Formula, Case, Functional, Remark, Result
amorphous 3:1:1 indium-gallium-zinc oxide, O vacancy holding one H (charge 0; with one electron trapped on metals), LAK on r2SCAN geometries, not checked against measurements; a learned potential made the glass; such forms are almost never the stable ones; most sites may ionize in a larger cell; some sites aren't minima in HSE06; some sites have a separate and much higher structure than the next lower charge's, "square root of the second central moment of the full In, Ga and H EPR hyperfine pattern (mean over 12 sites) 317.6 mT; narrowest overall EPR linewidth (standard deviation) from In, Ga and H hyperfine interactions across 12 sites 106.2 mT; highest root-mean-square width of the overall ESR hyperfine envelope from In, Ga and H nuclei among 12 sites 506.1 mT; spread in overall ESR rms width from combined In, Ga and H hfs (1σ over 12 sites) 155.8 mT"
low-density a-InGaZnO₄ (ρ = 5.24 g/cm³), "O vacancy holding one H (charge 0; as H on metal; the missing O was bonded to 1 In, 1 Ga and 1 Zn; nearest metals In at 1.5 Å, Ga at 1.8 Å, Zn at 2.2 Å, Zn at 3.4 Å and Zn at 3.5 Å)", LAK on r2SCAN geometries, not checked against measurements; a learned potential made the glass; this form is never the stable one in HSE06, "square root of the second central moment of the full EPR spectrum due to In, Ga and H hyperfine interactions 92.3 mT; residual In, Ga and H hyperfine-induced ESR width without the dominant nucleus (SD of the full spectrum about its centre) 61.4 mT; effective fraction of the ~170-atom cell over which the spin is delocalised (participation ratio) 0.049"
amorphous Ga₂O₃, O vacancy holding one H (charge 0; with one electron trapped on metals), DFT-r2SCAN, not checked against measurements; a learned potential made the glass; such forms are almost never the stable ones; some sites may ionize in a larger cell, "square root of the second central moment of the full In, Ga and H EPR hyperfine pattern (mean over 33 sites) 121.0 mT; narrowest overall EPR linewidth (standard deviation) from In, Ga and H hyperfine interactions across 33 sites 40.1 mT; highest root-mean-square width of the overall ESR hyperfine envelope from In, Ga and H nuclei among 33 sites 195.0 mT; spread in overall ESR rms width from combined In, Ga and H hfs (1σ over 33 sites) 42.4 mT"
amorphous gallium-zinc oxide (1:1 Ga:Zn), "O vacancy holding one H (charge 0; as H on metal; the missing O was bonded to 2 Ga and 2 Zn; nearest metals Zn at 1.8 Å, Ga at 2.1 Å, Zn at 2.6 Å, Ga at 2.8 Å and Zn at 3.1 Å)", DFT-r2SCAN, not checked against measurements; a learned potential made the glass; it may ionize in a larger cell; this form is never the stable one in HSE06, "square root of the second central moment of the full EPR spectrum due to In, Ga and H hyperfine interactions 97.0 mT; residual In, Ga and H hyperfine-induced ESR width without the dominant nucleus (SD of the full spectrum about its centre) 7.3 mT; effective fraction of the ~160-atom cell over which the spin is delocalised (participation ratio) 0.045"